Computed values

crystal; symmetry; system; method; remark; result
monoclinic C₈H₄Cl₂N₂; No. 15; P = 4 GPa; rVV10; -; mean electron effective mass 2.58 m_e
cubic Ba₂LaCoO₆; No. 225; biaxially strained by +2% in the (001) plane; r2SCAN; doubtful; energy relative to the unstrained cell 9.848 meV/atom